r²SCAN+rVV10 predicts that a proton bound to O at the 180° domain wall on (100) in tetragonal BaTiO3 (epitaxially strained to SrTiO3 (a and b fixed), charge state q = +1, defect at fractional coordinates (0.5, 0, 0.5) of the non-polar parent cell, one defect per 65 Å² of wall) (remark: not checked against measurements; uncorrected for its images' field, which can attract the wall) has a defect–domain-wall binding energy (positive = attractive) of 0.010 eV and a magnitude of the energy change of the defect from one domain to the other of 0.000 eV.

HSE06 on r²SCAN+rVV10 geometries gives substitutional La on the Hf site with a paired O vacancy at the 180° domain boundary on the (100) plane in polar Pca2₁ Hf0.5Zr0.5O2 (flipped tetragonal pattern, in-register polar layers, cation layers alternate along c, pair at (0, 0, 0) and (0.25, -0.25, -0.25) of nonpolar parent cell, total charge +1, O site CN 3, DW area 51 Å²/pair) (remark: not checked against measurements; the defect partly reverses its neighbours; the defect changes its form as the wall passes; a layer can be half reversed, so the wall's places are only nominal; the wall doesn't stay at some places; the wall slides freely from some places; uncorrected for its images' field, which can attract the wall) a defect–domain-wall binding energy (positive = attractive) of 0.954 eV.

LDA on r²SCAN+rVV10 geometries gives the Mg-for-Li substitution at a (11-20)-plane 180° domain wall in the R3c phase of LiNbO3 (for the Y wall, with a charge-+1 defect at (0.25, 0.25, 0.25) in rhombohedral coordinates of the non-polar parent and a wall defect density of 1 per 82 Å²) (remark: not checked against measurements; uncorrected for its images' field, which can attract the wall) a defect–domain-wall binding energy (positive = attractive) of -0.003 eV and a magnitude of the energy change of the defect from one domain to the other of 0.006 eV.

HSE06 on r²SCAN+rVV10 geometries gives wurtzite AlN with Sc replacing Al at the 180° domain wall on (21-30) (defect of charge 0, one per 82 Å² of domain wall, +2% biaxial strain at right angles to the polar axis, IDB* advancing by moving its pre-existing kinks (one every 2½ cells)) (remark: not checked against measurements) a defect–domain-wall binding energy (positive = attractive) of 0.127 eV and a magnitude of the energy change of the defect from one domain to the other of 0.000 eV.